Ru substituting for Co (next to 8 Si) in MoCo3Si5 [I-4m2] (1 in 12) was studied in N12, where its substitution energy E_sub equals 0.87 eV. A Lu_Yb center in YbHg [Pm-3m, No. 221] (substitution level 1/16) was studied in r²SCAN, where its substitution energy E_sub equals 0.23 eV. Within HSE06, a Pb_Sn center in ordered Sn0.2Ge0.8S0.2Se0.8 [R3m, No. 160] (substitution level 1/4) is found to have a substitution energy E_sub of -0.33 eV. Nb substituting for Sc (next to 4 In and 8 Sc) in Sc6InGa [P4/mmm] (1 in 24) was studied in PBEsol, where its substitution energy E_sub equals 0.62 eV. A Pb_In center in InGa5Sb6 [P1, No. 1] (substitution level 1/4) was studied in r²SCAN (remark: doubtful), where its substitution energy E_sub equals 1.05 eV. Within HSE06, a Ti_Sc center in ScSnTe [P4/nmm, No. 129] (substitution level 1/8) is found to have a substitution energy E_sub of 1.29 eV. Within r2SCAN+D3(BJ), a P_C center (next to 3 Nb and 3 Zr) in ZrNb3Al2C2 [P3m1, No. 156] (substitution level 1/8) is found to have a substitution energy E_sub of 1.27 eV. Lu substituting for La in LaY2AlO6 [Pmn21] (1 in 4) was studied in PET-OMat-S (machine-learned potential), where its substitution energy E_sub equals -0.70 eV. Within HSE06, an Au_Co center in Ta2Co [I4/mcm, No. 140] (substitution level 1/8) is found to have a substitution energy E_sub of 0.29 eV. A N_C center (site 1 of 3) in GeSi12C3 [Cm, No. 8] (substitution level 1/6) was studied in r²SCAN, where its substitution energy E_sub equals -0.97 eV. Within HSE06, Ge substituting for C in rock-salt ZrC [Fm-3m] (1 in 16) is found to have a substitution energy E_sub of 2.74 eV. Within HSE06, a Bi_Y center in Y2HfN3 [I4/mmm, No. 139] (substitution level 1/10) (remark: doubtful: it includes the strain energy of another functional's geometry) is found to have a substitution energy E_sub of 6.44 eV. Ta substituting for Ag (site 1 of 2) in Ag3PS4 [Pmn21] (1 in 12) was studied in PET-OMat-S+D3(BJ) (machine-learned potential), where its substitution energy E_sub equals 0.69 eV. A Ba_La center in Mg2LaNbN4 [Pmn21, No. 31] (substitution level 1/4) was studied in SevenNet-l3i5 (machine-learned potential), where its substitution energy E_sub equals 2.57 eV. Te substituting for P (site 2 of 3) in SrP2 [P21/c] (1 in 24) was studied in HSE06 (remark: doubtful: it includes the strain energy of another functional's geometry), where its substitution energy E_sub equals 0.94 eV. A Sc_Sr center in Sr3Al3Ge2SbO14 [P321, No. 150] (substitution level 1/6) was studied in optB88-vdW (remark: doubtful: it includes the strain energy of another functional's geometry), where its substitution energy E_sub equals 1.02 eV.